First-principles data

According to r²SCAN, the K-C pair (Kᵢ–C(Si)) in alpha-quartz silicon(IV) oxide [No. 154] (charge 0, C1 symmetry, local vibrational mode: the 2nd highest of 3, in a phonon gap) (remark: its lab check passed, but had no case like this) has a harmonic wavenumber of 1032 1/cm and a harmonic wavenumber ν̃ with the defect's carbon-12 atom replaced by carbon-13 of 1013 1/cm.

At the r2SCAN+rVV10 level, the band of the Mo-Cl stretch of Cl bonded to Mo (mixed with the wag of NH2 bonded to Si; 2 modes per cell) at the reacting site after the step N-H* + MoO2Cl2 → N-MoO2Cl* + HCl on dimerized Si(100)-(2×1) slab with one Si–NH₂ and one Si–H bond per dimer (all Si–NH₂ on the same side of the row) (1.2 nm² per periodic cell) (remark: the product may have lower forms) shows an intensity-weighted mean harmonic frequency of 420 1/cm.

At the r2SCAN+rVV10 level, the band of the O-C stretch of CH3 bonded to O (one mode per cell) at the reacting site after the step N-H* + Hf(MeCp)2Me(OMe) → N-Hf(MeCp)2(OMe)* + CH4 on β-Si₃N₄(0001) surface terminated with 6.0 NH₂ and 6.0 NH per nm² (1.5 nm² per periodic cell) (remark: such values missed their lab check in r2SCAN+rVV10; the product may have lower forms) shows a harmonic wavenumber of 1141 1/cm and a harmonic wavenumber ν̃ of the deuterated analogue (D instead of H) of 1154 1/cm.